rhombohedral GaBAsP (R3m)
functional: DFT-r2SCAN
electron band mass: 0.31 mₑ

trigonal CdZnS$_2$ (P3m1), +4.5% biaxial strain in (0001), no Poisson relaxation
functional: DFT-PBEsol
electron band mass: 0.11 mₑ

rhombohedral B$_6$N$_5$P (R32)
functional: rev-vdW-DF2
electron band mass: 0.73 mₑ

rhombohedral SrSnO$_3$ (R-3)
functional: DFT-PBEsol
electron band mass: 0.35 mₑ